Computed values

r²SCAN ΔSCF on r²SCAN+rVV10 geometries predicts that an O atom (in CO2; bonded to C) of reacted CO2 (inserted into a surface Si-Si bond) on fluorine-passivated Si(100)-2×1 surface with a single F on every dimer atom (coverage 0.85 per nm²) (remark: not checked against measurements; other products may be lower; less sure, as electrons probably drifted into a level that the hole pulls down) has an O 1s core-electron binding energy shift (ΔCEBE) relative to O bound to C in an isolated CO2 molecule of -4.21 eV and a screening contribution to the O 1s binding energy shift with respect to O bound to C in gaseous CO2 of -3.41 eV.